Calculated properties

With PBEsol, we obtain for Cu2ZrTe3 (#12) a mean distance from Zr to its 9 nearest neighbours of 2.921 Å. Calculations on the neutral boron interstitial in BaRh6Ge4 (#187) (33-atom supercell, elemental reference states) with HSE06 (remark: doubtful: it includes the strain energy of another functional's geometry) yield a formation energy of 0.6 eV.